PBEsol ΔSCF on HSE06 geometries predicts that an O atom (bonded to 1 Si at 1.61 Å, 1 Zr at 2.16 Å and 1 Hf at 2.60 Å; 3.0 Å from the defect's centre; 0.3 Å into the amorphous SiO2 from the interface) at an O vacancy with added Cl (charge -1; 0.6 Å into the orthorhombic Hf0.5Zr0.5O2 from the interface) in a stack of orthorhombic Hf0.5Zr0.5O2(100)/amorphous SiO2 stack (remark: atoms' shifts narrowly missed their lab check; one small model of the interface; the alloy is an ordered stand-in) has a core-level O 1s binding-energy shift (relative to the same atom without the defect) of -0.53 eV, an initial-state part of the O 1s shift (relative to the same atom without the defect) of -0.46 eV and a final-state (screening) part of the O 1s shift (relative to the same atom without the defect) of -0.07 eV.

r2SCAN ΔSCF gives an O atom (neighbours Ga at 1.87 Å (which has 4 O), In at 2.19 Å (6 O), In at 2.33 Å (6 O), In at 2.46 Å (7 O)) in a-In-Ga-O (cation ratio In:Ga = 3:1) (defect-free, melt-quenched sample 7) (remark: not checked against measurements; a learned potential made the glass) a core-level O 1s binding-energy shift (relative to its element's mean in the defect-free film) of 0.01 eV.

HSE06 ΔSCF on r2SCAN geometries gives the (C_{O}–La_{Hf}) defect complex in m-HfO2 (charge -1, on the O site with 4 Hf at 2.14 to 2.25 Å, atom: O with 2 Hf at 1.98 to 2.08 Å and 1 La at 2.30 Å, 2.3 Å from the defect) (remark: such values missed their lab check) a core-level O 1s binding-energy shift (relative to the same site in the perfect crystal) of -0.74 eV and a core-level O 1s binding-energy shift (relative to the mean over O's sites in the perfect crystal) of -1.00 eV.

PBEsol ΔSCF on r2SCAN+rVV10 geometries predicts that a surface O atom (bonded to 2 La, and to Ta of the adsorbate; 0.1 Å below the adsorbate-free surface's top heavy atom) beside the adsorbed product of the step O-H* + Ta(NtBu)(NEt2)3 → O-Ta(NtBu)(NEt2)2* + HNEt2 on La2O3(0001) (hexagonal, hydroxylated, 10.0 OH/nm²) (coverage 0.83 × 10¹⁴ cm⁻²) (remark: its lab check passed, but had no case like this; one of several forms of this termination; the surface is metastable, as it has a lower form; the substrate's O line converged slowly; the product may have lower forms; a little less sure, as it converged slowly) has a core-level O 1s binding-energy shift (relative to the substrate's own line) of 0.59 eV.

r2SCAN ΔSCF predicts that an O atom (neighbours Ga at 1.85 Å (which has 4 O), Ga at 1.86 Å (4 O), In at 2.23 Å (5 O); 2.84 Å from the defect) at an O vacancy holding one H (charge +1; as H on metal; the missing O was bonded to 1 In and 2 Ga; nearest metals Ga at 2.1 Å, In at 2.5 Å, Ga at 2.6 Å, Ga at 3.2 Å and Ga at 3.4 Å) in amorphous In-Ga-Zn oxide (In:Ga:Zn = 1:4:1) (remark: not checked against measurements; a learned potential made the glass; without the cell's charged background, about 0.2 eV higher per unit of positive charge) has a core-level O 1s binding-energy shift (relative to its element's mean in the defect-free film) of 0.67 eV.

PBEsol ΔSCF on r2SCAN+rVV10 geometries predicts that an O atom (in HO2; bonded to H and O; accepting an H bond from O, donating an H bond to N) of the adsorbed product of the step NH2* + H2O2 → OOH* + NH3 on NH2-, OH- and NH-terminated amorphous Si2N2O (1.7, 3.4 and 3.4 per nm², respectively) (coverage 0.85 × 10¹⁴ cm⁻²) (remark: not checked against measurements; one small patch, and a learned potential made the glass; the surface is metastable, as it has a lower form; the product may have lower forms; less sure, as electrons probably drifted into a level that the hole pulls down) has a core-level O 1s binding-energy shift (relative to O bonded to H and O in gaseous H2O2) of -2.39 eV.

r2SCAN ΔSCF gives an O atom (neighbours Ga at 1.91 Å (which has 4 O), Zn at 2.05 Å (4 O), In at 2.27 Å (5 O), In at 2.32 Å (5 O); 2.73 Å from the defect) at an O vacancy (charge 0; the missing O was bonded to 3 In; nearest metals In at 1.7 Å, In at 1.9 Å, In at 2.0 Å, In at 3.6 Å and Zn at 3.7 Å) in amorphous multicomponent oxide with In, Ga and Zn cations in a mole ratio of 3:1:1 (remark: not checked against measurements; a learned potential made the glass) a core-level O 1s binding-energy shift (relative to its element's mean in the defect-free film) of 0.20 eV.

HSE06 ΔSCF on r2SCAN geometries predicts that an O atom (neighbours Zn at 1.96 Å (which has 5 O), Zn at 1.99 Å (4 O), Zn at 2.01 Å (4 O), In at 2.08 Å (4 O); 2.57 Å from the defect) at an O vacancy holding one H (charge -1; as H on metal; the missing O was bonded to 2 In and 1 Zn; nearest metals In at 1.7 Å, Zn at 1.8 Å, In at 2.6 Å, Zn at 2.8 Å and In at 3.0 Å) in a-In-Zn-O (cation ratio In:Zn = 1:5) (remark: not checked against measurements; a learned potential made the glass; it may ionize in a larger cell; metals trap two of the electrons, and in HSE06 such forms are almost never as stable as charge +1; without the cell's charged background, about 0.2 eV higher per unit of positive charge) has a core-level O 1s binding-energy shift (relative to its element's mean in the defect-free film) of -0.39 eV.

LAK ΔSCF on r2SCAN geometries gives an O atom (neighbours Ga at 1.82 Å (which has 4 O), Ga at 1.87 Å (5 O), In at 2.19 Å (5 O); 2.65 Å from the defect) at interstitial H (charge -1; as H on metal; nearest metals In at 1.8 Å, Ga at 2.9 Å, Ga at 3.0 Å, Ga at 3.2 Å and Ga at 3.3 Å) in a-In-Ga-O (cation ratio In:Ga = 1:1) (remark: not checked against measurements; a learned potential made the glass; usually not the lowest form at this charge; without the cell's charged background, about 0.2 eV higher per unit of positive charge) a core-level O 1s binding-energy shift (relative to its element's mean in the defect-free film) of -0.62 eV.

HSE06 ΔSCF on r2SCAN geometries predicts that an O atom (neighbours Ga at 1.88 Å (which has 4 O), Ga at 1.90 Å (4 O), Ga at 1.94 Å (4 O); 2.56 Å from the defect) at an O vacancy (charge 0; the missing O was bonded to 3 Ga; nearest metals Ga at 1.4 Å, Ga at 1.8 Å, Ga at 2.2 Å, Ga at 2.8 Å and Ga at 3.0 Å) in Ga2O3 with an amorphous structure (remark: not checked against measurements; a learned potential made the glass) has a core-level O 1s binding-energy shift (relative to its element's mean in the defect-free film) of 0.76 eV.

HSE06 ΔSCF predicts that an O atom (bonded to 2 Al at 1.80 to 1.83 Å and 1 Ga at 1.95 Å; 2.6 Å from the defect's centre; 1.2 Å into the amorphous Al2O3 from the interface) at an O vacancy (charge 0; 0.8 Å into the β-Ga2O3 from the interface) in a stack of amorphous Al2O3 on β-Ga2O3(-201) (remark: atoms' shifts narrowly missed their lab check; one small model of the interface; the glass has partly ordered) has a core-level O 1s binding-energy shift (relative to the same atom without the defect) of 0.30 eV.

HSE06 ΔSCF on r2SCAN+rVV10 geometries gives an O atom (in CH3O; bonded to C, and to In of the surface) of the adsorbed product of the step MeOH → OMe* + H* (MeOH dissociates at a bond to H) on bare InAs(110) (coverage 0.64 per nm²) (remark: not checked against measurements; the product may have lower forms) a core-level O 1s binding-energy shift (relative to O bonded to H and C in gaseous MeOH) of -4.75 eV.

r2SCAN ΔSCF on HSE06 geometries gives an O atom (bonded to 3 Al at 1.77 to 1.95 Å; 2.9 Å from the defect's centre; 2.7 Å into the amorphous Al2O3 from the interface) at an O vacancy with added S (charge 0; 5.3 Å into the amorphous Al2O3 from the interface) in a stack of a-Al2O3/a-InGaZnO4 stack (remark: atoms' shifts narrowly missed their lab check; one small model of the interface) a core-level O 1s binding-energy shift (relative to the same atom without the defect) of -0.23 eV.

r2SCAN ΔSCF predicts that an O atom (neighbours Zn at 1.96 Å (which has 4 O), Ga at 1.97 Å (5 O), Ga at 1.97 Å (5 O); 2.56 Å from the defect) at an O vacancy holding one H (charge +1; as H on metal; the missing O was bonded to 1 In and 2 Zn; nearest metals Zn at 1.9 Å, In at 1.9 Å, Zn at 1.9 Å, Ga at 3.5 Å and Ga at 3.7 Å) in amorphous In-Ga-Zn oxide (In:Ga:Zn = 1:2:1) (remark: not checked against measurements; a learned potential made the glass; includes a lasting rearrangement of the glass; without the cell's charged background, about 0.2 eV higher per unit of positive charge) has a core-level O 1s binding-energy shift (relative to its element's mean in the defect-free film) of -0.03 eV.

r2SCAN ΔSCF on HSE06 geometries gives an O atom (bonded to 2 Si at 1.65 Å with an angle of 143°; 1.7 Å from the defect's centre; at the interface) at a Si dangling bond (backed by two Si and one O) (charge 0; spin moment 1 μB; 0.6 Å into the Si from the interface) in a stack of HfSiO4/Si(001) (remark: atoms' shifts narrowly missed their lab check; one small model of the interface; the mean of any spin-split line) a core-level O 1s binding-energy shift (relative to the same atom without the defect) of -0.09 eV.

r2SCAN ΔSCF gives an O atom (of a hydroxyl; neighbours In at 2.16 Å (which has 6 O), In at 2.27 Å (6 O), In at 2.32 Å (6 O); H at 0.991 Å; 0.99 Å from the defect) at interstitial H (charge -1; as a hydroxyl; nearest metals In at 2.5 Å, In at 2.7 Å, In at 2.7 Å, In at 2.7 Å and In at 2.8 Å) in a-In-Ga-O (cation ratio In:Ga = 2:1) (remark: a learned potential made the glass; metals trap two of the electrons, and in HSE06 such forms are almost never as stable as charge +1; includes a lasting rearrangement of the glass; without the cell's charged background, about 0.2 eV higher per unit of positive charge) a core-level O 1s binding-energy shift (relative to its element's mean in the defect-free film) of 1.24 eV.

LAK ΔSCF on r2SCAN geometries predicts that an O atom (neighbours Ga at 1.87 Å (which has 3 O), Zn at 1.91 Å (4 O), Zn at 1.96 Å (4 O); 2.74 Å from the defect) at an O vacancy holding one H (charge -1; as H on metal; the missing O was bonded to 2 Ga and 1 Zn; nearest metals Zn at 1.7 Å, Ga at 1.7 Å, Ga at 2.1 Å, Zn at 3.4 Å and Ga at 3.5 Å) in a-Ga-Zn-O (cation ratio Ga:Zn = 1:1) (remark: not checked against measurements; a learned potential made the glass; metals trap two of the electrons; without the cell's charged background, about 0.2 eV higher per unit of positive charge) has a core-level O 1s binding-energy shift (relative to its element's mean in the defect-free film) of -0.83 eV.

PBEsol ΔSCF on HSE06 geometries gives an O atom (bonded to 1 Zn at 1.95 Å and 2 In at 2.01 to 2.06 Å; 5.6 Å from the defect's centre; 4.5 Å into the amorphous InGaZnO4 from the other interface) at an O vacancy (charge 0; 6.3 Å into the amorphous InGaZnO4 from the interface) in a stack of amorphous HfO2 on amorphous InGaZnO4 (remark: atoms' shifts narrowly missed their lab check; one small model of the interface; includes a wider rearrangement of the stack) a core-level O 1s binding-energy shift (relative to the mean line inside the amorphous InGaZnO4 without the defect) of -0.79 eV, an initial-state part of the O 1s shift (relative to the mean line inside the amorphous InGaZnO4 without the defect) of -0.77 eV and a final-state (screening) part of the O 1s shift (relative to the mean line inside the amorphous InGaZnO4 without the defect) of -0.02 eV.

HSE06 ΔSCF gives an O atom (bonded to 2 Si at 1.64 to 1.66 Å with an angle of 154°; 2.2 Å from the defect's centre; 0.5 Å into the amorphous SiO2 from the interface) at a regular Si-Si bond with added F (charge -1; 0.3 Å into the amorphous SiO2 from the interface) in a stack of SiO2/Si(001) (remark: atoms' shifts narrowly missed their lab check; one small model of the interface; the passivant doesn't stay bonded at the defect) a core-level O 1s binding-energy shift (relative to the mean line inside the amorphous SiO2 without the defect) of -1.50 eV.

r2SCAN ΔSCF on r2SCAN+rVV10 geometries gives an O atom (in a molecule with no bond to the surface; bonded to C and Hf) of intact adsorbed Hf(MeCp)2Me(OMe) on β-Si3N4(0001) surface with 6.0 NH2 and 6.0 NH groups per nm² (coverage 0.67 × 10¹⁴ cm⁻²) (remark: not checked against measurements) a core-level O 1s binding-energy shift (relative to O bonded to C and Hf in gaseous Hf(MeCp)2Me(OMe)) of -1.07 eV, an initial-state part of the O 1s shift (relative to O bonded to C and Hf in gaseous Hf(MeCp)2Me(OMe)) of -0.26 eV and a final-state (screening) part of the O 1s shift (relative to O bonded to C and Hf in gaseous Hf(MeCp)2Me(OMe)) of -0.81 eV.

HSE06 ΔSCF gives an O atom (bonded to 1 Si at 1.59 Å and 1 Hf at 1.96 Å with an angle of 154°; 3.2 Å from the defect's centre; 1.5 Å into the amorphous SiO2 from the interface) at an O vacancy with added 2 H (charge 0; 1.2 Å into the monoclinic HfO2 from the interface) in a stack of monoclinic HfO2(001) on amorphous SiO2 (remark: atoms' shifts narrowly missed their lab check; one small model of the interface) a core-level O 1s binding-energy shift (relative to the same atom without the defect) of 0.11 eV.

r2SCAN ΔSCF on HSE06 geometries gives an O atom (bonded to 1 H at 0.97 Å, 1 Si at 1.70 Å and 1 In at 2.23 Å; bonded to the added H; 0.6 Å into the amorphous SiO2 from the interface) at N on O's site with added H (charge +6; 0.2 Å into the amorphous InGaZnO4 from the interface) in a stack of amorphous SiO2 on an amorphous InGaZnO4 substrate (structural model 2) (remark: atoms' shifts narrowly missed their lab check; one small model of the interface; includes a wider rearrangement of the stack; an unsure alignment; includes this model's interface dipole) a core-level O 1s binding-energy shift (relative to the mean line inside the amorphous InGaZnO4 without the defect) of 4.20 eV.

PBEsol ΔSCF on r2SCAN+rVV10 geometries predicts that an O atom (in C4H11O3P; bonded to P, and to Si of the surface) of reacted BuPO3H2 (bonded to the surface, from which Cl came loose) on Cl–Si(100)(2×1) with one Si–Cl bond per dimer atom (coverage 0.42 × 10¹⁴ cm⁻²) (remark: not checked against measurements; other products may be lower) has a core-level O 1s binding-energy shift (relative to O bonded to P in gaseous BuPO3H2) of 1.63 eV.

LAK ΔSCF on r2SCAN geometries predicts that an O atom (neighbours Zn at 1.86 Å (which has 3 O), Zn at 1.97 Å (4 O), Zn at 2.05 Å (3 O), Zn at 2.07 Å (4 O); 2.51 Å from the defect) at an O vacancy holding two H (charge 0; as two H on metals; the missing O was bonded to 2 In and 2 Zn; nearest metals In at 2.2 Å, In at 2.2 Å, Zn at 2.4 Å, Zn at 3.1 Å and Zn at 3.1 Å) in amorphous multicomponent oxide with In, Ga and Zn cations in a mole ratio of 2:1:3 (remark: not checked against measurements; a learned potential made the glass) has a core-level O 1s binding-energy shift (relative to its element's mean in the defect-free film) of -0.26 eV.